Formula	Space group	Method	Result
PuNa5O4	C2/m	r²SCAN	shortest Pu–O distance 2.16 Å; shortest Na–O distance 2.30 Å
RuOBrCl	Imm2	r2SCAN+rVV10	me* 0.50 mₑ
Cu2RuMgY4	R-3m	r²SCAN	mean atomic volume 22 A^3/atom
C13H13BrO3S	P-1	r2SCAN+rVV10 shifted to the HSE06 gap	refractive index n for 589 nm light polarised almost normal to the a–b plane 1.63; RI at 589 nm (vibration direction 7° from a) 1.82; refractive index at 589 nm for light polarized at 22° to b 1.97